r2SCAN gives Sb1 Sc1 Zr2 (space group P4_2/mmc, #131) a volume of 22 A^3/atom.
r2SCAN gives a dilute Be impurity in Fe3 Ir2 (space group C2/m, #12) an E_sol(Be) of -0.28 eV, a ΔH_sol(Be) at saturation of 0.61 eV and a change in crystal volume on incorporating a single beryllium impurity of -2.5 Å3.
r2SCAN gives O1 Sc6 (space group P-31m, #162) a highest magnetic moment on any atom of 0.19 Bohr magnetons, a net magnetization of 0.00 T, a magnitude of the spin polarization at the Fermi level of 0.00 % and a FM stabilisation energy against the most favourable competing order of -4 meV per magnetic atom.
HSE06 predicts that zinc azide (space group C2, #5) has a theoretical E_gap of 5.2 eV.
r2SCAN+rVV10 gives La2Ni2Ir (space group Immm) a theoretical E_gap of 0.0 eV.
r2SCANh gives Sr2YBiO6 (space group Pn-3) a theoretical minimum vertical gap between the valence and conduction bands of 3.91 eV, a mass density of 6.35 g/cc and a formation energy ΔEcp relative to the most competing phases of 32 meV per atom.
r2SCAN predicts that LiRu2B2 (space group Cmmm) has a mass density of 7.76 g/cc, a formation energy ΔEcp relative to the most competing phases of 130 meV per atom, a cohesive energy (E_coh) of 5.54 eV atom⁻¹ and a density of states at the Fermi level of 0.39 per eV per atom.
r2SCAN, against HSE06's band edges gives substitutional Li on the Sc site in Ir1 O6 Sc3 (space group R-3, #148) a distance of the deepest charge transition level from the closer band edge of 1.26 eV.
r2SCAN gives B1 Ti1 W1 (111) (space group Cmcm, #63) a workfunction of 4.7 eV.
r2SCAN predicts that Al7 Mg6 (space group R-3m, #166) has a volume of 19 A^3/atom.
r2SCAN+rVV10 gives beta-strontium cyanamide a mass density of 3.12 g/cc, a formation energy ΔEcp relative to the most competing phases of -391 meV per atom and a cohesive energy (E_coh) of 5.82 eV atom⁻¹.
r2SCAN gives O4 S5 U5 (space group I4/mmm, #139) (remark: the magnetic order is undecided) a highest magnetic moment on any atom of 2.32 Bohr magnetons, a net magnetization of 0.53 T and a magnitude of the spin polarization at the Fermi level of 96 %.
r2SCAN predicts that CsCl-type TiRu (100) has a workfunction of 3.2 eV.
r2SCAN (on a learned potential's structures, which DFT didn't relax again where its forces were small, with any size correction from that potential's own relaxations) gives Al3 Gd3 O12 Sc2 (space group P1, #1) (ion: H, by: interstitial, directions: 1) a migration energy Em of H_i along the easiest route of 0.769 eV.
RPBE predicts that Fe3 Ir5 (221) (space group Cmmm, #65) has a H adsorption energy (RPBE) of -0.43 eV, a CO adsorption energy (RPBE) of -1.954 eV and a ΔE(*H) − ΔE(*CO) (GGA-RPBE) of 1.52 eV.
r2SCAN+rVV10 gives the (110) surface of Gd3MgO (space group Pm-3m) a specific surface energy of 1.2 J/m².